First-principles data

Within r2SCAN meta-GGA, Ta16B15 (space group C2) is found to have a shear modulus of 203 GPa and a Young's modulus of 495 GPa.

Within r2SCAN meta-GGA, Ti6NbCN6 (space group P63/mmc, No. 194) is found to have a shear modulus of 205 GPa and a Young's modulus of 499 GPa.

Within r2SCAN meta-GGA, LaZn2 (space group Imma, No. 74) is found to have a shear modulus of 19 GPa and a Young's modulus of 51 GPa.

BaC6 (space group P63/mmc) was studied in r2SCAN meta-GGA, where its shear modulus equals 94 GPa and its Young's modulus equals 232 GPa.

Within r2SCAN+U, Cu2MnTi2O8 (space group Pmn21) is found to have a shear modulus of 59 GPa and a Young's modulus of 157 GPa.

Within r2SCAN+D4, RhAsSe (space group P213) is found to have a shear modulus of 94 GPa and a Young's modulus of 234 GPa.

Nd3Ni2TaO9 (space group P21/c, No. 14) was studied in r2SCAN+U, where its shear modulus equals 76 GPa.

Within r2SCAN+rVV10, TbCo3B2 (space group P6/mmm, No. 191) is found to have a shear modulus of 142 GPa and a Young's modulus of 349 GPa.

Within r2SCAN meta-GGA, LiGaTi2O6 (space group Cm, No. 8) is found to have a shear modulus of 72 GPa and a Young's modulus of 190 GPa.

LiPdBi (space group P63/mmc) was studied in r2SCAN meta-GGA, where its shear modulus equals 11 GPa and its Young's modulus equals 30 GPa.

Within r2SCAN+rVV10, KPOF5 (space group P-1, No. 2) is found to have a shear modulus of 11 GPa and a Young's modulus of 29 GPa.

ordered Sr0.75Ca0.25O (space group Pm-3m, No. 221) was studied in r2SCAN meta-GGA, where its shear modulus equals 64 GPa and its Young's modulus equals 157 GPa.

Within r2SCAN+rVV10, Pd5TlTe2 (space group I4/mmm, No. 139) is found to have a shear modulus of 27 GPa and a Young's modulus of 69 GPa.

Within r2SCAN meta-GGA, Ag4Cd4Ga3AlTe6Se6 (space group P1) is found to have a shear modulus of 16 GPa and a Young's modulus of 44 GPa.

YSc4O (space group Cmcm, No. 63) was studied in r2SCAN meta-GGA, where its shear modulus equals 43 GPa and its Young's modulus equals 106 GPa.

Within r2SCAN+U, RuWO4 (space group Cmmm, No. 65) is found to have a shear modulus of 103 GPa and a Young's modulus of 273 GPa.

ordered W0.5Mo0.5S2 (space group R3m, No. 160) was studied in r2SCAN+rVV10, where its shear modulus equals 40 GPa and its Young's modulus equals 99 GPa.

Within r2SCAN+rVV10, LiIn2GaAs2Se2 (space group P-4m2, No. 115) is found to have a shear modulus of 23 GPa and a Young's modulus of 59 GPa.

Within r2SCAN+rVV10, Mg4Cd3ZnTe8 (space group P-4, No. 81) is found to have a shear modulus of 14 GPa and a Young's modulus of 38 GPa.

Ba2Ge2Te5 (space group Pna21, No. 33) was studied in r2SCAN+rVV10, where its shear modulus equals 18 GPa and its Young's modulus equals 44 GPa.

Within DFT (PBEsol), Li2Nb3O6 (space group P63/mcm) is found to have a shear modulus of 77 GPa and a Young's modulus of 194 GPa.

Within DFT (PBEsol), LaPr4GaH4 (space group P-3m1, No. 164) is found to have a shear modulus of 19 GPa and a Young's modulus of 50 GPa.

K2Ta4O11 (space group R-3c, No. 167) (without spin polarization) was studied in r2SCAN meta-GGA, where its shear modulus equals 51.7 GPa and its Young's modulus equals 142 GPa.

LaFe4P12 (space group Im-3, No. 204) was studied in r2SCAN meta-GGA, where its shear modulus equals 130 GPa and its Young's modulus equals 309 GPa.

Rh2WO6 (space group P-31m, No. 162) was studied in r2SCAN meta-GGA, where its shear modulus equals 122 GPa and its Young's modulus equals 319 GPa.

Within r2SCAN+rVV10, zinc-blende LiF (space group F-43m, No. 216) is found to have a shear modulus of 21 GPa and a Young's modulus of 57 GPa. Measurements on LiF (Fm-3m) find a shear modulus of 48.5 GPa and a Young's modulus of 91 GPa.

Within r2SCAN+rVV10, KBi3 (space group Pm-3m, No. 221) is found to have a shear modulus of 14 GPa and a Young's modulus of 37 GPa.

Within r2SCAN+rVV10, LiSb2S4 (space group Fd-3m, No. 227) is found to have a shear modulus of 11 GPa and a Young's modulus of 29 GPa.

Within r2SCAN meta-GGA, orthorhombic PbHfO3 (space group Pbam, No. 55) is found to have a shear modulus of 79 GPa and a Young's modulus of 198 GPa.

Within r2SCAN meta-GGA, LiSbSe2 (space group Fd-3m, No. 227) is found to have a shear modulus of 26 GPa and a Young's modulus of 64 GPa.

Within r2SCAN meta-GGA, Sc2AsS (space group I41/amd, No. 141) is found to have a shear modulus of 66 GPa and a Young's modulus of 161 GPa.

Within r2SCAN+D4, Ga4TeSe3 (space group P3m1) is found to have a shear modulus of 18 GPa and a Young's modulus of 45 GPa.